With r2SCAN, we obtain for a Ga atom (neighbours O at 1.80, 1.83, 1.86 and 1.87 Å; nearest metal Zn at 3.13 Å; 2.27 Å from the defect) at interstitial H (charge +1; as a hydroxyl; nearest metals Ga at 2.3 Å, In at 2.6 Å, In at 2.8 Å, Ga at 3.1 Å and In at 3.2 Å) in amorphous In-Ga-Zn-O (In:Ga:Zn = 2:1:1) (remark: such values missed their lab check; a learned potential made the glass; includes a lasting rearrangement of the glass) a quadrupole coupling C_Q of ⁷¹Ga of 15.0 MHz and a field-gradient asymmetry η of 0.04.
With r2SCAN, we obtain for a Zn atom (bonded to 4 O and 1 H; to 4 O without the defect; 1.96 Å from the defect) at an O vacancy holding one H (charge +1; as H on metal; the missing O was bonded to 2 In, 1 Ga and 1 Zn; nearest metals Ga at 1.9 Å, Zn at 2.1 Å, In at 2.3 Å, In at 2.7 Å and In at 3.2 Å) in amorphous In-Ga-Zn-O (In:Ga:Zn = 3:2:1) (remark: not checked against measurements; a learned potential made the glass; without the cell's charged background, about 0.2 eV higher per unit of positive charge; with the core hole its sign may differ) an initial-state Zn 1s binding-energy shift (relative to its element's mean in the defect-free film) of 0.82 eV and an initial-state Zn 1s binding-energy shift (relative to the same atom without the defect) of 0.68 eV.